{"compound": "Ti6C5", "space_group": "C2/m", "system": "(110) surface, 8.7 Å film", "method": "DFT (LDA)", "density of states within about 0.2 eV of the Fermi level [states/eV per atom]": 0.429}
{"compound": "tetragonal ZnHgMg2Se4", "space_group": "I-42m", "method": "DFT-PBEsol", "formation energy [eV per atom]": -0.81}
{"compound": "triclinic Al11MnLa", "space_group": "P-1", "system": "Ni-on-Al substitution (next to 10 Al), 1 in 22", "method": "DFT-PBEsol", "density of states within about 0.4 eV of the Fermi level [states/eV per atom]": 0.454}
{"compound": "monoclinic TiTa2HfO8", "space_group": "Cm", "system": "N-on-O substitution (site 4 of 8), 1 in 24", "method": "r2SCAN+SOC", "density of states within about 0.4 eV of the Fermi level [states/eV per atom]": 0.201}
{"compound": "tetragonal Ga2ZnAuBa", "space_group": "I-4m2", "method": "DFT-r2SCAN", "volume [Å³ per atom]": 22.5}
{"compound": "fcc Fe", "space_group": "Fm-3m", "system": "Co substituting for Fe, 6.25% Co", "method": "WC", "density of states within about 0.4 eV of the Fermi level [states/eV per atom]": 1.400, "spin polarisation near the Fermi level [%]": -38.69, "net spin moment of the cell [μB]": 39.87, "largest spin moment on one atom [μB]": 2.592}
{"compound": "orthorhombic Sn2RhLa", "space_group": "Cmcm", "system": "(001)-oriented surface, 6.9 Å film", "method": "DFT-HSE06", "work function [eV]": 4.03}
{"compound": "TaZrHfS6", "system": "Br-on-S substitution (next to 1 Hf and 2 Zr) in a sheet, 1 in 18", "method": "BEEF-vdW", "remark": "doubtful: the cells may differ in a second way, such as a distortion that only some of them made, so their differences needn't come from the stated change", "work function [eV]": 5.39}
{"compound": "orthorhombic Lu2Y2S3O4", "space_group": "Amm2", "method": "WC", "remark": "doubtful: it includes the strain energy of another functional's geometry", "formation energy [eV per atom]": -3.11}
{"compound": "orthorhombic PdSrBa2", "space_group": "Immm", "system": "(010)-oriented surface, 12.1 Å film", "method": "DFT-r2SCAN", "mean distance to the nearest neighbour [Å]": 3.063, "distance between the film's outermost nuclei [Å]": 9.339, "shortest distance between two atoms [Å]": 2.985}
{"compound": "trigonal Sr3P2", "space_group": "P-3m1", "system": "(10-10)-oriented surface, 8.8 Å film", "method": "HISS+SOC", "ionization potential [eV]": 3.79}
{"compound": "orthorhombic GaO", "space_group": "Immm", "system": "Si-on-Ga substitution, 1 in 18", "method": "DFT-PBEsol", "calculated widest gap near the Fermi level [eV]": 1.659, "calculated gap between filled and empty levels [eV]": 0.000}
{"compound": "Sn7GeS2Se4Te2", "space_group": "I4mm", "method": "rMS-RPBEl", "remark": "doubtful: it includes the strain energy of another functional's geometry", "energy of mixing from Sn4SSe2Te and Ge4SSe2Te in the P4mm structure [meV/atom]": 9.817}
{"compound": "hexagonal Ti3Zr3SiAs2", "space_group": "P-62m", "method": "r2SCAN+SOC", "density of states within about 0.2 eV of the Fermi level [states/eV per atom]": 0.364}
{"compound": "monoclinic Au2Pd3Cr", "space_group": "P2/m", "system": "Ag-on-Pd substitution (next to 6 Au, 2 Cr and 4 Pd), 1 in 12", "method": "DFT-HSE06", "substitution energy [eV]": 0.22}
{"compound": "orthorhombic ordered PbS0.25Se0.75", "space_group": "Pmm2", "system": "In-on-Pb substitution (site 3 of 3), 6.25% In", "method": "DFT-HSE06", "calculated gap between filled and empty levels [eV]": 0.000}
{"compound": "trigonal ordered Ba0.75Sr0.25Mg2", "space_group": "P3m1", "system": "La-on-Ba substitution (next to 3 Ba, 12 Mg and 1 Sr), 1 in 9", "method": "DFT-PBEsol", "density of states within about 0.4 eV of the Fermi level [states/eV per atom]": 0.847}
{"compound": "rhombohedral RhAcH6", "space_group": "R-3m", "system": "Ni-on-Rh substitution, 1 in 4", "method": "DFT-r2SCAN", "substitution energy [eV]": 1.63}
{"compound": "orthorhombic K2P3", "space_group": "Fddd", "system": "neutral P monovacancy (site 1 of 2), 40-atom cell", "method": "DFT-PBEsol", "net spin moment of the cell [μB]": 1, "largest spin moment on one atom [μB]": 0.149}
{"compound": "tetragonal MgSe", "space_group": "P42/mnm", "system": "P-on-Se substitution, 1 in 16", "method": "MVS", "calculated widest gap near the Fermi level [eV]": 2.583, "calculated gap between filled and empty levels [eV]": 1.091, "observed": "undoped MgSe (zinc blende, F-43m): band gap = 4.05 eV (300 K)"}
{"compound": "tetragonal Ti4MgO8", "space_group": "I-4m2", "system": "neutral Mg-on-Ti antisite, 26-atom cell", "method": "DFT-HSE06", "remark": "doubtful: a missing or small moment may come from starting with too little spin, or none", "density of states within about 0.4 eV of the Fermi level [states/eV per atom]": 0.194}
{"compound": "monoclinic Ba2SiO2S2", "space_group": "P21/m", "system": "(010)-oriented surface, 6.1 Å film", "method": "DFT-HSE06", "electron affinity [eV]": 1.22}
{"compound": "tetragonal AlIn2Sc5", "space_group": "I4/mmm", "system": "neutral In monovacancy, 32-atom cell", "method": "r2SCAN+SOC", "density of states within about 0.4 eV of the Fermi level [states/eV per atom]": 1.144}
{"compound": "tetragonal AgAuZr4", "space_group": "P4/mmm", "system": "(101)-oriented surface, 12.5 Å film", "method": "r2SCAN+rVV10+SOC", "remark": "doubtful: it includes the strain energy of another functional's geometry", "surface energy [J/m²]": 2.13}
{"compound": "HfPtGe", "space_group": "P-62m", "system": "(10-10) surface, 5.8 Å film", "method": "r2SCAN+SOC", "work function [eV]": 4.03}
{"compound": "monoclinic SrGeN2", "space_group": "P21/c", "method": "DFT-r2SCAN", "calculated smallest direct gap [eV]": 3.273}
{"compound": "AgAuPd", "system": "(100)-cut slab, about 9 Å thick (on the ordered crystal's own axes), with Mg for the outermost Ag", "method": "DFT-r2SCAN", "work function [eV]": 4.49}
{"compound": "monoclinic Zn2Cd4S3Te3", "space_group": "Cm", "method": "DFT-HSE06", "calculated band gap [eV]": 1.01}
{"compound": "Al5P2Sb3", "space_group": "I-4m2", "system": "(100) surface, 8.3 Å film", "method": "r2SCAN+rVV10+SOC", "remark": "doubtful: it includes the strain energy of another functional's geometry", "surface energy [J/m²]": 0.80}
{"compound": "monoclinic RhLaSi2", "space_group": "C2/c", "system": "K-on-La substitution, 1 in 8", "method": "DFT-r2SCAN", "density of states within about 0.4 eV of the Fermi level [states/eV per atom]": 0.495}
{"compound": "AlTiTaO6", "space_group": "P42nm", "system": "(100) surface, 9.2 Å film", "method": "DFT-PBEsol", "surface energy [J/m²]": 1.12}
{"compound": "WMo2S3Te3", "space_group": "Cm", "method": "HSE06+D3(BJ)", "calculated band gap [eV]": 0.97}